Simulation summary

Compound; Symmetry; System; experiment; Theory; Remark; Calculated E_gap [eV]
BaGaNi; P-6m2, #187; -; -; HSEsol; -; 0.0
AuCuGe2La2Zn4; Amm2, #38; -; -; HSE06; -; 0.0
N3Ta2Zr; Ima2, #46; -; -; HSE12s; -; 0.0
Hf2Mo2CN2; Imm2; on the lattice of Hf2Nb2CN2; -; HISS; -; 0.0
ZnCd4SSe4; Imm2; +1.5% shear strain between [100] and [010]; -; evGW@r²SCAN; -; 1.7
Br2HIn; P6_3/mmc, #194; -; -; r²SCAN+D3(BJ); -; 0.7
Mg2Si; Fm-3m, #225; (110) in-plane biaxial strain of +3%; unstrained Mg2Si (cubic, Fm-3m): band gap 0.77 eV; r²SCAN0; -; 1.2
Ni4NbWAl6; C2/m; on the lattice of Ti4NbWAl6; -; HSE06; -; 0.0
AgCoCuTi; P4mm, #99; pressurized to 8 GPa; -; r²SCAN; -; 0.0
ordered Zn0.2Hg0.8Se; I-4m2, #119; -; -; optPBE-vdW; -; 0.0
KN3; R-3m, #166; -; -; evGW@r²SCAN; doubtful: differences from other cells or methods may come from unequal k-meshes, smearings or other settings; 7.8
OZn; I4/m, #87; -; OZn (wurtzite, P63mc): band gap 3.37 eV; DD-RSH-CAM; -; 4.3
BrCl2Ti; P1, #1; -; -; HSE06+D3(BJ); -; 2.3
NbCuZn2; Cmmm; -; -; optB88-vdW; -; 0.0
Mg2NbO6Sc; R3, #146; -; -; r²SCAN50; -; 8.9
CsScSe2; R-3m; -; -; HSE06; -; 2.2
AuPd2Zn3; P4/mmm, #123; pressurized to 10 GPa; -; HISS; -; 0.0
As8Ca5; C2/m, #12; -; -; PBEsol; -; 0.4
Lu2MgO6Si; R-3, #148; -; -; HSE06; -; 7.0
MoO3; P6_3, #173; -; MoO3 (α, orthorhombic): band gap 3.0 eV (bulk, approximate value); B1WC; -; 3.6
TaMo8; I4/mmm; +0.75% shear strain between [001] and [100]; -; r²SCAN+D3(BJ)-ATM; -; 0.0
AuO2Sr; C2/m, #12; -; -; LDA; -; 1.4
AsBiK4Na2; P-6m2, #187; -; -; r²SCAN0; -; 1.3
Br2HK; R-3m, #166; uniaxially strained by -3.6% along [1-100]; -; PBEsol; -; 4.6